First-principles data

ωB97M-V//r2SCAN+rVV10 with a CCSD(T) cluster correction run on Si(111) with one H on each top Si atom, etch step (*Si)SiF3 + HCl(g) → *SiH + SiClF3(g) (HCl breaking the last Si-Si back bond; once the site has reacted with 2 HF), in-plane supercell area: 1.15 nm2 (remark: not checked against measurements) finished: energy of adsorption before the reaction step (negative if bound) = -0.20 eV
HSE06-D3(BJ)//r2SCAN+rVV10 run on chlorine-covered silicon (001) 2×1 surface, reaction SiCl2(g) + Cl* → SiCl3* (insertion in a surface bond) at a surface Ge atom next to Si, 2.36 nm² simulation cell (remark: not checked against measurements) finished: energy of adsorption before reaction, with negative values for bound states = -0.42 eV, reaction energy from separated reactants to product = -2.10 eV